Compound & Method & d(Mg-O) to the leaving ligand in the reactant [Å] & Total Wiberg-Mayer bond index to the leaving ligand & Relaxed force constant (1/compliance constant) of the scissile bond [N/m] & Total Bader charge of the departing ligand in the reactant complex [e] & Electronic dissociation energy to frozen fragments [kJ mol⁻¹] \\
\hline
gas-phase reaction Mg(OSiMe3)2 → Mg(OSiMe3) + OSiMe3 & PBE0-D3(BJ) & 1.780 & 0.30 & 343 & -0.88 & 468 \\